Simulation summary

[PBEsol on r²SCAN+rVV10 geometries] free-standing (110) slab of tetragonal (P42/nmc) ZrO2 with 6 cation layers, hkl in the 3.6 × 3.6 × 5.2 Å cell setting, NH-for-O substitution at 2 per 26 Å² on each face (remark: not checked against measurements; it may have no barrier to the lower form; only metastable): surface energy γ (mean of both faces, relative to the crystal and free NH3 and H2O at 0 K) = 2.79 J m⁻², total energy referenced to the monoclinic (P21/c) bulk crystal and isolated NH3 and H2O at T = 0 K = 847.6 meV per cation, surface functionalization energy per O replaced by NH (from the bare film, reactant NH3, byproduct H2O, negative if downhill) = 0.800 eV
[one-shot HSE06 on r²SCAN+rVV10 orbitals and geometries] isolated slab with 6 metal-atom layers built from bulk ferroelectric Pca21 HfO2 in the (010) orientation, polar axis ∥ c, surface O-to-F exchange (2 F per O) at a coverage of 1 exchanged O per 26 Å² on each face (remark: not checked against measurements): surface energy γ (mean of both faces, relative to the crystal and free HF and H2O at 0 K) = 0.40 J m⁻², total energy referenced to the monoclinic (P21/c) bulk crystal and isolated HF and H2O at T = 0 K = 182.6 meV per cation, E(parent bulk) − E(monoclinic P21/c bulk) = 71.9 meV per cation, ΔE_rxn per O exchanged for 2 F (clean-slab reference, HF consumed, H2O formed, negative if favored) = -2.513 eV, ionisation energy minus that of the adsorbate-free film (taken from the bulk valence band edge, mean of both sides) = 1.23 eV
[one-shot HSE06 on r²SCAN+rVV10 orbitals and geometries] unsupported 3-cation-layer Hf0.5Zr0.5O2 (210) slab cleaved from the antipolar Pbca phase, pristine surface, alternating planes of hafnium and zirconium, indexed using lattice parameters 10.0, 5.2 and 5.1 Å (remark: not checked against measurements; it may have no barrier to the lower form; only metastable): surface energy γ (mean of both faces) = 1.77 J m⁻², energy difference E − Em (m: bulk monoclinic P21/c phase) = 1406.8 meV per cation